{"formula": "(100)-oriented Sr2OTe surface", "sg": "Cmcm", "case": "10.6 Å slab", "xc": "HISS", "remark": "doubtful: it includes the strain energy of another functional's geometry", "surface formation energy [J/m2]": 0.70}
{"formula": "Co3NiSe8", "sg": "C2/m", "xc": "r²SCAN+rVV10", "enthalpy of formation [eV atom⁻¹]": -0.33}